First-principles data

* Ta₄CuNi₂ (Cmmm): EAM (force field) transverse elastic wave velocity in the polycrystal 1.546 km s⁻¹, θD from elastic constants 211.1 K
* Ca₃Sn₂GeTe₆ (P1): PET-MAD-S 1.6 (machine-learned potential) transverse elastic wave velocity in the polycrystal 2.078 km s⁻¹, θD from elastic constants 215.6 K
* Li₂MgZnH₆ (R3): HSE06 transverse elastic wave velocity in the polycrystal 3.876 km s⁻¹, θD from elastic constants 616.9 K
* Ta₃AgAu₂ (C2/m): HSEsol transverse elastic wave velocity in the polycrystal 2.182 km s⁻¹, θD from elastic constants 284.0 K
* K₄SiGeAs₄ (I222): MACE-MPA-0+D3(BJ) (machine-learned potential) transverse elastic wave velocity in the polycrystal 1.545 km s⁻¹, θD from elastic constants 168.6 K
* Mn3FeAg2Al6 (I4mm): PET-OMat-S (machine-learned potential) transverse elastic wave velocity in the polycrystal 3.099 km s⁻¹, θD from elastic constants 426.1 K
* Ba4MgZn3Ge4 (I-42m): SevenNet-l3i5 (machine-learned potential) transverse elastic wave velocity in the polycrystal 1.655 km s⁻¹, θD from elastic constants 180.1 K
* AgInSnTe3Se (P1): MACE-MPA-0+D3(BJ) (machine-learned potential) transverse elastic wave velocity in the polycrystal 1.435 km s⁻¹, θD from elastic constants 150.8 K
* Zn₂SnPbSb₄ (I4̄): SevenNet-l3i5 (machine-learned potential) transverse elastic wave velocity in the polycrystal 1.264 km s⁻¹, θD from elastic constants 132.0 K
* BaCa₃Be₂N₄ (Amm2): PET-OMAD-S (machine-learned potential) transverse elastic wave velocity in the polycrystal 2.967 km s⁻¹, θD from elastic constants 394.1 K
* HgZn₅S₆ (C222): PBEsol transverse elastic wave velocity in the polycrystal 2.471 km s⁻¹, θD from elastic constants 303.1 K
* La4SeS3Cl4 (Pm): SevenNet-l3i5 (machine-learned potential) transverse elastic wave velocity in the polycrystal 2.064 km s⁻¹, θD from elastic constants 237.2 K